Computed values

Calculations on Cu₅Ag₃ [P4/mmm] with r2SCAN yield a n(Cu 3d) per atom summed over filled states of 9.8, a band center ε_3d − E_F of occupied Cu states of -2.89 eV, a n(Ag 4d) per atom summed over filled states of 9.9 and a band center ε_4d − E_F of occupied Ag states of -4.94 eV.